Crystal	Case	Theory	Remark	Result
bare Si(001)-2×1 surface	reaction PH3(g) → PH2* + H* (dissociative adsorption) at the two atoms of one dimer (bare Si and bare Si), 2.36 nm² cell	transition-state theory on RPBE//r²SCAN+rVV10	r2SCAN+rVV10 missed its lab check on barriers	log10 of the rate of crossing the barrier in s⁻¹ (from the gas at 1 Torr, per free site, 600 °C) 2.3; log10 of the rate of crossing the barrier in s⁻¹ (from the gas at 1 Torr, per free site, 800 °C) 2.4; log10 of the rate of crossing the barrier in s⁻¹ (from the gas at 1 Torr, per free site, 1000 °C) 2.5; log10 of the rate constant of crossing the barrier in s⁻¹ (from the adsorbed state, 400 °C) 8.1; log10 of the rate constant of crossing the barrier in s⁻¹ (from the adsorbed state, 600 °C) 9.1; log10 of the rate constant of crossing the barrier in s⁻¹ (from the adsorbed state, 800 °C) 9.7
alpha-cristobalite SiO₂ (101) surface, single silanol coverage 4.9 /nm²	reaction O-Hf(C5H5)(NMe2)2* + NH3 → O-Hf(C5H5)(NH2)(NMe2)* + HNMe2 (co-reactant's ligand exchange; following O-H* + HfCp(NMe2)3 → O-Hf(C5H5)(NMe2)2* + HNMe2; the grafted Hf is bonded to one O of the surface), 1.63 nm² cell	transition-state theory on rev-vdW-DF2//r²SCAN+rVV10	r2SCAN+rVV10 missed its lab check on barriers; a higher saddle may lie on the way; a lower path may exist	log10 of the rate of crossing the barrier in s⁻¹ (from the gas at 1 Torr, per free site, 100 °C) -4.5; log10 of the rate of crossing the barrier in s⁻¹ (from the gas at 1 Torr, per free site, 200 °C) -3.1; log10 of the rate of crossing the barrier in s⁻¹ (from the gas at 1 Torr, per free site, 300 °C) -2.2; log10 of the rate of crossing the barrier in s⁻¹ (from the gas at 1 Torr, per free site, 400 °C) -1.6; log10 of the rate constant of crossing the barrier in s⁻¹ (from the adsorbed state, 100 °C) -2.4; log10 of the rate constant of crossing the barrier in s⁻¹ (from the adsorbed state, 200 °C) 0.7
bare Si(001)-2×1 surface	reaction SiH3Cl(g) → SiH2Cl* + H* (dissociative adsorption; SiH2Cl goes to the Ge atom and H to the Si atom) at neighbouring atoms of two dimers in one row (bare Si and bare Ge), 2.36 nm² cell	transition-state theory on r²SCAN+rVV10	this method missed its lab check on barriers; a state with two lone dangling bonds may have a lower, spin-polarized form	log10 of the rate of crossing the barrier in s⁻¹ (from the gas at 1 Torr, per free site, 400 °C) 1.5; log10 of the rate of crossing the barrier in s⁻¹ (from the gas at 1 Torr, per free site, 600 °C) 1.6; log10 of the rate of crossing the barrier in s⁻¹ (from the gas at 1 Torr, per free site, 800 °C) 1.7; log10 of the rate of crossing the barrier in s⁻¹ (from the gas at 1 Torr, per free site, 1000 °C) 1.8; log10 of the rate constant of crossing the barrier in s⁻¹ (from the adsorbed state, 400 °C) 8.6; log10 of the rate constant of crossing the barrier in s⁻¹ (from the adsorbed state, 600 °C) 9.3